First-principles data

Compound, Symmetry, Functional, Mean density of states in a window of roughly ±0.2 eV centred on EF [states/eV per atom], Spin polarization around the Fermi energy [%], Largest atomic spin magnetic moment [Bohr magnetons]
RePtSe2Te2, P-3m1, DFT-LDA, 0.869, 0.93, 0.227